First-principles data

Al4CaSi4Sr (space group No. 10)
functional: GGA-PBE
average volume per atom: 22 Å³ per atom

GaN3Sc2 (space group No. 164)
functional: B3LYP
theoretical Eg: 2.4 eV

C2N2Nb3V (space group No. 8), uniaxial strain ε = -1% along [001]
functional: GGA-PBEsol
average DOS within approximately ±0.2 eV of the Fermi level: 0.577 states/eV per atom
E(ε) − E(0): 1.275 meV atom⁻¹
longitudinal stress in uniaxial tension (+) or compression (−): -3.753 GPa

CTi2 (space group No. 227), biaxially strained by +3% in the (001) plane
functional: GGA-PBE
average volume per atom: 14 Å³ per atom

BiMn2O7V (space group No. 8), biaxially strained by -2% in the (001) plane
functional: PBE+U
magnetic moment: 0.7 μB per atom

AlAs2I2V (space group No. 8), uniaxial strain ε = -3% along [010]
functional: DFT-LDA
average DOS within approximately ±0.2 eV of the Fermi level: 0.492 states/eV per atom
max. atomic spin moment ms: 0.000 Bohr magnetons

ordered Co2Si0.25Ge0.75 (space group No. 187)
functional: r²SCAN
average DOS within approximately ±0.4 eV of the Fermi level: 0.991 states/eV per atom

Pb2AlTaO6 (space group P4/mmm)
functional: GGA-PBEsol
crystal density: 9.814 g/cm3
average nearest-neighbour interatomic distance: 2.082 Å
lattice parameter a: 3.944 Å
c-axis lattice parameter: 7.814 Å
mean distance d_avg of the 12 nearest atoms from the Pb site: 2.788 Å

N4Nb2TaZr (space group No. 166), under 4 GPa
functional: GGA-PBEsol
theoretical Eg: 0.0 eV

CaLaO4Sc (space group No. 107)
functional: mBJ
average electron effective mass: 2.80 m0

Al4As3GaSb2 (space group No. 160)
functional: PET-OMat-S (machine-learned potential)
average volume per atom: 26 Å³ per atom

SeSnTe (space group No. 186)
functional: r2SCAN+rVV10
crystal density: 6.455 g/cm3
average nearest-neighbour interatomic distance: 2.918 Å
lattice parameter a: 3.998 Å
c-axis lattice parameter: 12.09 Å
mean distance d_avg of the 6 nearest atoms from the Sn site: 2.940 Å